DFT results

Formula, Space group, Case, Method, Remark, Seebeck coefficient at 900 K (doping 1e+18 per cm³) [μV/K], Seebeck coefficient at 900 K (doping 1e+19 per cm³) [μV/K], Seebeck coefficient at 900 K (doping 1e+20 per cm³) [μV/K], Seebeck coefficient at 900 K (doping 1e+21 per cm³) [μV/K]
3R-tungsten diselenide, -, n-type conduction, HSE06+SOC, -, -684, -488, -298, -152
Mg2Mo3O8, P6_3mc, p-type carriers, HSE06+SOC, "The holes are so heavy that they may hop rather than move in bands, which the calculation assumes", 882, 684, 486, 286
Na2O8PdSe2, P-1, p-type carriers, HSE06+SOC, "The holes are so heavy that they may hop rather than move in bands, which the calculation assumes", 819, 620, 422, 219
Bi3O6Sc, P2_1/c, n-type conduction, HSE06+SOC, -, -658, -461, -278, -148